DFT results

| Compound | Space group | System | Functional | Result |
|---|---|---|---|---|
| Cd2PtAg | Pmmm | - | DFT-HSE06 | mean density of states in a window of roughly ±0.2 eV centred on EF 0.276 states/eV per atom; Fermi velocity averaged over the Fermi surface 11.23 10⁵ m/s |
| Ti3S3Se2Te | R3 | +3.6% uniaxial strain along [0001] | MN15-L | mean density of states in a window of roughly ±0.2 eV centred on EF 0.229 states/eV per atom |
| Hf2ZrGa3 | Cmmm | - | DFT-HSE06 | mean density of states in a window of roughly ±0.2 eV centred on EF 0.503 states/eV per atom; GH 64.65 GPa; VRH-averaged elastic modulus E 163.6 GPa; Hill-averaged Poisson ratio 0.265; longitudinal wave velocity of the polycrystalline aggregate 4.524 km/s; transverse sound velocity vt of the polycrystalline aggregate 2.558 km/s |
| V2In | I4/mmm | - | DFT-r2SCAN | mean density of states in a window of roughly ±0.2 eV centred on EF 0.637 states/eV per atom; Fermi velocity averaged over the Fermi surface 3.793 10⁵ m/s; orientationally averaged unscreened plasma frequency 4.169 eV; Drude ħω_p (ab-plane component) 4.887 eV; Drude plasma frequency for light polarized along c 2.091 eV; directionally averaged resistivity–mean free path product 12.25 10⁻¹⁶ Ω m² |
| SbO2At | Cmcm | (001)-plane biaxial strain: -2% | r²SCAN+D3(BJ) | mean density of states in a window of roughly ±0.2 eV centred on EF 0.264 states/eV per atom; strain energy Es 10.15 meV/atom; average in-plane normal stress (+ tensile, − compressive) -4.204 GPa |
| ZrIr2Ga | P4/mmm | - | vdW-DF3-opt1 | mean density of states in a window of roughly ±0.2 eV centred on EF 0.347 states/eV per atom |
| Lu4Au3Li | P4/mmm | lattice fixed to that of Y4Au3Li | DFT-r2SCAN | mean density of states in a window of roughly ±0.2 eV centred on EF 0.522 states/eV per atom |
| NbCuAl | P63/mmc | - | DFT (LDA) | mean density of states in a window of roughly ±0.2 eV centred on EF 0.422 states/eV per atom |
| TaAu3Zn2 | P4/mmm | - | DFT (LDA) | mean density of states in a window of roughly ±0.2 eV centred on EF 0.356 states/eV per atom |
| Hf2SnSe4Te2 | P3m1 | - | DFT (LDA) | mean density of states in a window of roughly ±0.2 eV centred on EF 0.243 states/eV per atom |
| Ag2Si | Immm | - | DFT (LDA) | mean density of states in a window of roughly ±0.2 eV centred on EF 0.277 states/eV per atom; Fermi velocity averaged over the Fermi surface 9.192 10⁵ m/s |
| HfTiSe2Te2 | Pm | (100)-plane biaxial strain: +1% | r²SCAN+rVV10 | mean density of states in a window of roughly ±0.2 eV centred on EF 0.281 states/eV per atom; strain energy Es 1.805 meV/atom; average in-plane normal stress (+ tensile, − compressive) 1.136 GPa |